Calculated properties

N on O's site in amorphous InGaZnO4 of low density (5.24 g/cm³), at an O site originally bonded to Ga at 1.82 Å, Ga at 1.89 Å, Zn at 2.03 Å
functional: DD-PBE0
remark: a learned potential made the glass; not checked against measurements, and a related check on crystals missed; a single hole may be bound too weakly; one site in one model
effective two-electron correlation energy (U_eff): 0.88 eV

interstitial H near the interface of SiO2 on the polar faces of 4H-SiC, 7.0 Å into the 4H-SiC from interface 2, the C face, (000-1), of 4H-SiC against SiO2, bonded to 1 C + 1 Si at charge +1, bonded to 4 Si at charge -1
functional: r2SCAN meta-GGA
remark: one site in one model; the same calculation in HSE06 missed its lab check
effective U for charge state 0: -1.28 eV